HSE06 predicts that Sb<sub>3</sub>Te<sub>2</sub>S (P-3m1, no. 164) has a calculated band gap of 0.00 eV. HSE06 predicts that LiPaCSe (R-3m) has a calculated band gap of 1.06 eV.